Computed values

[PBEsol on r²SCAN geometries] W(110)/a-SiO2/W(110) stack with 1.8 extra O atoms per nm², Al on Si's site (3.0 Å into the amorphous SiO2 from the electrode's outer plane; nearest its centre are Al at 0.0 Å, O at 1.7 Å and O at 1.7 Å) in a stack (remark: atoms' shifts narrowly missed their lab check; one small model of the interface; the stack has a lower, rebuilt form; includes a wider rearrangement of the stack): defect-induced initial-state ΔEB(W 4f) for one atom at a distance of 3.5 Å from the defect center = 0.23 eV, defect-induced initial-state ΔEB(W 4f) for one atom at a distance of 3.7 Å from the defect center = 0.39 eV, defect-induced initial-state ΔEB(O 1s) for one atom at a distance of 3.8 Å from the defect center = -0.33 eV, defect-induced initial-state ΔEB(O 1s) for one atom at a distance of 4.0 Å from the defect center = -0.23 eV
[PBEsol on r²SCAN geometries] slab of orthorhombic Hf0.5Zr0.5O2 between the (001) faces of two tungsten electrodes, with a further 6.0 O atoms per square nanometre, interstitial H (3.1 Å into the electrode from the electrode's outer plane that the polarization points away from; nearest its centre are H at 0.0 Å, W at 1.8 Å and W at 1.8 Å) in a stack (remark: atoms' shifts narrowly missed their lab check; one small model of the interface; the stack has a lower, rebuilt form): defect-induced W 4f BE shift without final-state effects (mean of 2 atoms 1.8 Å from the defect center) = 0.07 eV, defect-induced W 4f BE shift without final-state effects (mean of 2 atoms 1.9 Å from the defect center) = 0.09 eV, defect-induced initial-state ΔEB(W 4f) for one atom at a distance of 2.6 Å from the defect center = 0.06 eV, defect-induced initial-state ΔEB(W 4f) for one atom at a distance of 2.7 Å from the defect center = 0.06 eV, defect-induced initial-state ΔEB(W 4f) for one atom at a distance of 3.0 Å from the defect center = 0.03 eV, defect-induced initial-state ΔEB(W 4f) for one atom at a distance of 3.1 Å from the defect center = 0.04 eV